* non-crystalline In–Ga–Zn oxide with [In]:[Ga]:[Zn] = 1:4:1, defect-free: HSE06 on r²SCAN geometries (remark: such values missed their lab check; a learned potential made the glass) mean size of the quadrupole coupling C_Q of ¹⁷O (mean over 8 quenched samples) 4.72 MHz, mean size of the quadrupole coupling C_Q of ¹⁷O (lowest of 8 quenched samples) 4.46 MHz, mean size of the quadrupole coupling C_Q of ¹⁷O (highest of 8 quenched samples) 5.05 MHz, scatter (1σ) of the mean size of the quadrupole coupling C_Q of ¹⁷O (over 8 quenched samples) 0.18 MHz, mean size of the quadrupole coupling C_Q of ⁶⁷Zn (mean over 8 quenched samples) 23.6 MHz, mean size of the quadrupole coupling C_Q of ⁶⁷Zn (lowest of 8 quenched samples) 18.7 MHz